HSE predicts that a Si–vacancy defect pair (Si_Al–V_N) in wurtzite aluminum nitride [P6₃mc] (charge -1, spin 1/2, about Cs symmetry, nucleus: Al with 3 N at 2.00 to 2.01 Å, with the most spin) (remark: the isotropic part lacks core polarization) has an isotropic component of the aluminum-27 hyperfine interaction of 48.7 MHz and a ²⁷Al anisotropic hyperfine constant b (A∥ = a + 2b) of 12.0 MHz.
HSE predicts that an Y–Y defect pair (Y_Al–Y_Al) in alpha-alumina (charge +2, spin 1, about C1 symmetry, nucleus: Al with 6 O at 1.83 to 1.98 Å, 1.87 Å from the atom with the most spin) (remark: the isotropic part lacks core polarization) has an isotropic component of the aluminum-27 hyperfine interaction of -9.57 MHz and a ²⁷Al anisotropic hyperfine constant b (A∥ = a + 2b) of 0.44 MHz.